Calculated properties

PBEsol on rescaled r2SCAN geometries gives a free-standing 0.63 nm thick (110) film of RuAl (space group Pm-3m) (3 atomic layers, 300 K, current along [1-10]) (remark: not checked against measurements) a Sharvin conductance per unit width of 7.43 G₀/nm, a ballistic conductance per unit cross-sectional area of 0.912 ×10¹⁵ S/m², a ballistic conductance per unit area relative to bulk of 0.666 and a σ/σ_bulk (same constant τ) of 0.498.